| Compound | Symmetry | Functional | Remark | Highest zone-center phonon frequency [cm-1] |
|---|---|---|---|---|
| SnSc2N3 | P-3m1 | PET-OMAD-S (machine-learned potential) | without LO-TO splitting | 531 |